Relaxed structures from a DFT study of amorphous Cr3Si; melt-quenched, begun with parallel moments

They can include metastable forms, forms that only their symmetry keeps from distorting, and reference structures, such as a clean host or a free molecule. Many lattices were held, and may come from another functional. Learned potentials proposed many of the starting structures, and made any amorphous part.

A cell of the glass (105 Cr and 35 Si atoms), relaxed in PBEsol with its volume free:
140
Lattice="11.7373 0 0 0 11.7373 0 0 0 11.7373" pbc="T T T"
Cr 1.713 8.813 0.114
Cr 0.64 2.842 0.528
Cr 7.862 7.352 0.461
Si 10.64 4.491 0.717
Si 1.627 5.03 0.684
Cr 10.281 8.3 0.658
Cr 4.169 9.422 0.808
Cr 10.005 1.939 0.871
Si 3.582 2.953 0.926
Cr 8.116 3.346 0.967
Cr 0.352 7.031 0.988
Si 6.176 10.812 1.024
Cr 0.084 0.33 1.054
Cr 7.924 0.651 1.068
Cr 5.857 2.066 1.133
Cr 6.494 5.083 1.136
Cr 2.906 7.141 1.056
Cr 5.342 7.127 1.065
Cr 4.156 0.456 1.169
Cr 8.454 9.76 1.159
Cr 2.063 10.831 1.294
Cr 9.016 5.839 1.622
Cr 11.361 9.771 1.938
Si 2.001 1.329 2.186
Si 9.799 0.015 2.316
Cr 6.384 8.802 2.285
Cr 9.007 8.126 2.65
Cr 1.858 9.002 2.572
Cr 1.926 3.652 2.725
Cr 0.07 4.922 2.713
Cr 4.175 5.416 2.824
Cr 11.527 2.105 2.851
Si 5.976 3.599 2.86
Cr 6.915 6.583 2.927
Si 4.003 7.932 2.931
Cr 9.76 3.568 2.96
Cr 1.954 6.292 3.008
Cr 4.638 10.325 2.952
Cr 8.028 1.852 3.059
Cr 11.414 7.593 3.2
Si 5.82 0.821 3.259
Cr 3.919 2.632 3.282
Cr 7.676 10.969 3.329
Cr 0.182 11.683 3.596
Cr 7.862 4.543 3.691
Si 2.512 11.222 3.713
Si 9.65 6.117 3.848
Cr 9.676 10.009 3.88
Si 7.624 8.801 4.409
Cr 1.929 1.759 4.533
Si 0.064 9.515 4.477
Cr 9.64 0.751 4.573
Cr 5.613 7.684 4.629
Cr 2.185 4.453 4.742
Si 1.701 7.934 4.719
Cr 11.483 3.473 4.835
Cr 5.204 4.858 4.842
Cr 3.525 9.442 4.821
Si 0.082 5.863 4.9
Cr 5.895 10.295 4.937
Cr 4.213 0.51 4.986
Cr 6.207 2.668 5.064
Cr 7.597 6.509 5.137
Cr 3.656 6.725 5.139
Si 8.77 2.88 5.157
Cr 9.617 8.085 5.425
Cr 7.213 0.686 5.497
Si 0.035 1.123 5.749
Si 3.735 2.824 5.679
Cr 8.388 10.455 6.04
Cr 1.446 10.828 6.011
Cr 9.782 5.269 6.076
Cr 7.563 4.555 6.309
Cr 10.753 10.595 6.257
Cr 11.577 7.84 6.383
Si 1.799 6.386 6.493
Si 4.712 8.483 6.645
Cr 3.949 10.829 6.706
Cr 1.407 2.979 6.799
Cr 3.482 4.868 6.777
Cr 5.687 6.244 6.815
Cr 7.117 8.524 6.786
Si 9.248 0.715 6.939
Cr 2.544 1.021 6.921
Cr 10.447 2.836 6.859
Si 5.358 1.343 7
Cr 2.308 8.781 6.985
Si 5.5 3.892 7.159
Cr 0.004 4.991 7.291
Si 6.199 10.77 7.296
Cr 7.599 2.596 7.423
Si 8.236 6.539 7.414
Si 9.496 9.013 7.718
Cr 0.029 0.602 8.084
Cr 3.47 6.992 8.159
Cr 3.513 2.866 8.306
Cr 0.064 9.456 8.317
Si 2.101 10.858 8.373
Cr 10.46 6.905 8.468
Cr 0.961 6.981 8.51
Cr 9.376 4.624 8.587
Cr 7.362 0.585 8.713
Si 2.053 4.816 8.66
Cr 5.926 7.481 8.692
Cr 4.27 0.336 8.824
Cr 9.671 1.97 8.811
Cr 6.889 4.971 8.809
Cr 4.47 9.485 8.806
Si 0.13 3.093 8.907
Cr 7.46 9.658 8.895
Cr 9.776 11.167 9.012
Cr 5.588 2.577 9.064
Cr 4.492 5.191 9.199
Cr 1.917 1.291 9.367
Si 2.236 8.751 9.493
Cr 8.146 7.14 9.666
Si 7.757 3.007 9.845
Cr 0.113 5.129 10.206
Cr 9.451 8.934 10.222
Si 11.707 7.961 10.41
Si 11.336 1.11 10.495
Cr 2.197 6.483 10.499
Cr 0.557 10.543 10.452
Cr 5.315 10.722 10.464
Cr 10.058 3.341 10.588
Cr 2.684 3.645 10.594
Cr 4.116 1.563 10.746
Si 6.153 6.288 10.718
Cr 4.164 7.804 10.651
Cr 3.032 10.793 10.681
Cr 8.817 1.119 10.752
Cr 7.779 10.76 10.812
Cr 6.402 1.157 10.896
Cr 10.016 6.284 10.895
Cr 5.733 3.765 11.019
Cr 8.199 5.012 11.042
Cr 6.479 8.808 11.133
Cr 1.967 1.11 11.551
Si 4.077 5.37 11.672
Cr 10.069 11.05 11.655

A cell of the glass (105 Cr and 35 Si atoms), relaxed in PBEsol with its volume free:
140
Lattice="11.7366 0 0 0 11.7366 0 0 0 11.7366" pbc="T T T"
Cr 8.596 0.142 0.084
Cr 0.162 1.173 0.531
Si 3.92 1.767 0.548
Cr 6.992 4.954 0.594
Cr 4.333 10.719 0.552
Cr 11.181 3.59 0.731
Si 0.343 10.378 0.704
Cr 6.145 0.869 0.948
Cr 7.925 2.759 1.074
Si 2.812 6.696 1.135
Si 8.743 6.61 1.221
Cr 10.64 8.377 1.224
Si 11.285 6.021 1.326
Cr 2.275 9.078 1.329
Cr 9.746 10.81 1.549
Cr 5.624 3.173 1.647
Cr 1.51 4.738 1.607
Cr 6.841 10.182 1.643
Si 2.373 11.634 1.617
Si 9.97 1.65 1.711
Cr 6.576 7.279 1.743
Cr 1.747 2.243 1.785
Cr 4.96 5.6 2.043
Cr 4.562 8.225 1.953
Cr 9.552 4.475 2.132
Si 3.504 3.704 2.299
Cr 7.982 0.652 2.415
Cr 8.63 8.627 2.432
Cr 0.11 0.215 2.664
Cr 0.919 7.352 2.722
Cr 11.7 2.693 3.046
Cr 3.912 10.293 2.957
Cr 4.169 1.451 3.061
Cr 7.068 4.618 3.072
Cr 1.317 9.924 3.098
Cr 10.209 6.97 3.176
Cr 6.603 2.134 3.324
Cr 3.046 5.819 3.437
Si 10.631 9.605 3.396
Cr 5.955 11.394 3.444
Cr 8.982 2.805 3.563
Cr 0.164 5.211 3.622
Cr 6.587 8.865 3.636
Si 7.831 6.73 3.809
Si 8.305 10.506 3.796
Cr 10.051 0.48 3.945
Cr 2.138 0.68 3.901
Si 2.879 8.149 3.861
Cr 2.006 3.614 4.129
Cr 5.022 3.79 4.154
Cr 5.281 6.697 4.231
Cr 9.163 4.939 4.734
Cr 0.272 8.594 4.948
Si 0.361 11.085 4.876
Cr 7.804 0.78 4.975
Cr 9.06 8.46 5.031
Cr 4.812 9.211 4.971
Si 4.067 11.623 4.97
Cr 0.689 1.798 5.238
Cr 1.534 6.287 5.248
Si 11.036 3.701 5.307
Si 7.523 3.269 5.366
Si 10.805 6.606 5.404
Cr 5.726 1.409 5.498
Cr 2.488 9.834 5.482
Cr 3.361 2.354 5.576
Cr 3.716 5.143 5.603
Cr 6.612 5.492 5.629
Cr 9.844 10.43 5.721
Cr 6.795 10.419 5.776
Si 6.797 7.89 5.886
Cr 9.516 1.913 5.964
Cr 1.511 4.06 6.316
Cr 5.506 3.543 6.521
Si 3.6 7.606 6.478
Cr 2.114 0.036 6.557
Si 11.183 0.461 6.815
Cr 8.806 6.565 6.896
Cr 0.442 10.006 6.936
Cr 1.189 7.775 7.11
Cr 4.49 10.856 7.141
Si 10.468 8.313 7.162
Cr 9.379 3.789 7.33
Cr 11.343 5.368 7.294
Si 8.434 11.725 7.251
Cr 8.09 9.318 7.425
Cr 7.33 2.099 7.545
Cr 11.4 2.75 7.524
Cr 4.479 1.503 7.622
Si 1.908 2.032 7.638
Si 3.485 3.783 7.604
Cr 5.036 5.739 7.619
Cr 5.395 8.86 7.58
Si 7.24 4.647 7.823
Cr 2.391 5.935 7.865
Cr 2.602 9.637 8.118
Cr 6.993 7.029 8.192
Cr 10.282 10.52 8.3
Cr 6.297 11.281 8.264
Cr 9.823 1.384 8.746
Cr 0.76 11.663 8.741
Cr 5.492 3.242 8.927
Si 3.114 0.065 8.981
Cr 1.415 4.071 8.953
Cr 11.67 6.563 9.036
Cr 9.098 5.696 9.111
Cr 9.134 8.258 9.148
Cr 4.482 7.45 9.23
Cr 0.104 9.13 9.174
Si 2.007 7.778 9.407
Cr 10.626 3.904 9.464
Si 6.815 9.008 9.523
Si 3.952 5.05 9.563
Cr 8.556 10.704 9.63
Cr 3.178 2.494 9.729
Cr 8.117 3.378 9.674
Cr 4.584 10.049 9.712
Si 7.383 1.16 9.789
Si 0.286 2.024 9.876
Cr 6.365 5.307 9.987
Cr 4.936 0.839 10.324
Cr 1.923 10.131 10.523
Cr 11.056 11.626 10.53
Cr 2.175 5.89 10.728
Cr 7.506 6.984 10.814
Cr 9.693 2.077 10.941
Cr 11.723 5.227 10.905
Si 10.175 7.185 10.895
Cr 10.344 9.616 10.919
Cr 6.534 10.948 10.923
Cr 2.069 0.772 11.1
Si 6.172 2.879 11.123
Cr 3.439 8.425 11.186
Si 1.738 3.451 11.37
Si 9.209 4.605 11.383
Cr 4.926 6.459 11.541
Cr 0.809 7.836 11.584
Cr 5.69 8.734 11.614
Cr 4.228 4.267 11.709
Cr 8.225 9.039 11.724

A cell of the glass (105 Cr and 35 Si atoms), relaxed in PBEsol with its volume free:
140
Lattice="11.7519 0 0 0 11.7519 0 0 0 11.7519" pbc="T T T"
Cr 4.869 2.224 0.142
Cr 7.05 1.584 0.676
Cr 6.708 6.041 0.663
Cr 11.042 6.412 0.682
Cr 4.343 10.011 0.732
Cr 1.119 0.424 0.751
Cr 9.303 9.898 0.972
Si 4.745 4.393 1.056
Si 0.096 9.887 1.2
Si 3.418 0.419 1.347
Cr 2.748 2.908 1.253
Cr 11.746 4.272 1.258
Si 1.257 7.654 1.285
Cr 10.639 0.284 1.37
Cr 9.401 2.465 1.527
Cr 2.623 5.425 1.517
Cr 9.077 4.849 1.618
Cr 6.756 9.11 1.632
Cr 2.408 9.789 1.822
Cr 6.884 3.615 1.864
Cr 8.674 7.282 1.877
Si 5.896 11.433 1.939
Cr 0.371 2.121 2.02
Cr 8.313 11.543 1.999
Cr 4.996 6.505 2.308
Cr 5.137 1.927 2.599
Cr 10.69 8.265 2.634
Cr 4.778 8.926 2.747
Cr 0.922 6.116 2.979
Cr 1.3 11.497 3.03
Si 7.649 1.764 3.094
Cr 6.997 5.475 3.075
Si 10.337 5.93 3.138
Si 2.895 7.636 3.082
Si 1.666 3.858 3.178
Si 8.544 9.343 3.227
Cr 2.683 1.755 3.293
Cr 4.272 3.872 3.333
Cr 10.646 10.742 3.258
Cr 10.96 3.702 3.421
Cr 10.088 1.499 3.457
Cr 4.056 11.445 3.55
Si 6.691 7.708 3.697
Si 0.814 9.077 3.894
Cr 8.758 3.779 3.96
Cr 3.015 5.53 4.302
Cr 6.059 9.987 4.276
Cr 8.44 11.409 4.348
Cr 8.957 7.305 4.488
Cr 6.47 3.22 4.633
Cr 6.384 0.47 4.677
Cr 0.622 2.035 4.662
Cr 3.013 9.718 4.742
Si 5.336 5.534 4.813
Cr 11.335 7.245 4.846
Si 4.495 1.869 4.987
Cr 0.499 4.81 5.043
Cr 10.228 9.636 5.094
Cr 1.826 7.196 5.218
Cr 0.665 10.996 5.236
Cr 2.437 0.635 5.301
Cr 8.447 1.824 5.404
Si 7.695 5.515 5.353
Cr 2.738 3.529 5.453
Si 10.507 0.496 5.568
Cr 10.05 5.149 5.569
Cr 7.83 8.869 5.568
Cr 5.021 8.228 5.723
Cr 10.572 2.9 5.98
Cr 4.494 11.356 6.062
Cr 5.174 3.585 6.617
Cr 0.706 8.781 6.581
Cr 4.055 5.842 6.747
Cr 8.517 11.416 6.653
Cr 8.122 3.726 6.785
Si 10.139 8.044 6.766
Cr 6.351 1.405 6.866
Si 1.805 5.51 6.881
Cr 6.505 10.448 6.869
Cr 0.961 3.226 7.013
Si 2.297 10.624 6.996
Cr 11.337 6.063 7.126
Si 2.985 7.911 7.075
Cr 3.457 1.575 7.228
Cr 6.277 5.742 7.24
Cr 10.911 10.495 7.164
Cr 0.59 0.837 7.365
Cr 8.674 6.365 7.477
Si 6.689 8.027 7.587
Cr 4.539 9.609 7.62
Si 9.216 1.737 7.669
Cr 8.655 9.489 7.84
Si 3.206 3.955 7.988
Cr 10.113 4.272 8.101
Si 6.642 3.297 8.509
Cr 5.445 11.698 8.669
Si 0.876 7.174 8.762
Cr 7.779 11.69 8.838
Cr 5.093 5.023 8.945
Cr 1.965 2.359 9.032
Cr 11.213 2.531 8.964
Cr 4.672 7.623 9.04
Cr 10.936 8.906 9.039
Cr 2.37 9.006 8.984
Si 0.738 10.634 8.968
Cr 2.973 11.726 9.001
Cr 10.229 0.078 9.118
Cr 0.922 4.69 9.102
Cr 2.979 6.183 9.11
Cr 4.493 2.288 9.212
Cr 8.195 4.999 9.28
Cr 8.724 7.693 9.373
Cr 6.663 9.393 9.476
Cr 10.626 6.274 9.709
Cr 8.703 2.44 9.816
Cr 6.686 6.649 9.941
Si 4.372 9.889 10.008
Cr 0.711 0.866 10.092
Si 6.55 1.478 10.138
Si 8.953 9.971 10.186
Cr 3.28 4.033 10.626
Cr 6.056 3.94 10.787
Cr 10.503 4.292 10.811
Cr 0.685 8.409 10.86
Cr 2.797 1.489 10.995
Cr 11.093 10.798 10.968
Cr 4.761 0.206 11.062
Si 1.012 3.234 11.13
Si 4.473 6.083 11.129
Cr 2.231 10.639 11.055
Cr 1.317 5.926 11.165
Si 3.058 8.126 11.185
Si 8.876 0.39 11.314
Cr 10.787 1.819 11.381
Si 8.876 6.187 11.354
Cr 6.825 10.677 11.424
Cr 5.442 8.224 11.539
Cr 7.753 8.302 11.511
Cr 10.225 8.251 11.453
Si 8.204 3.794 11.589
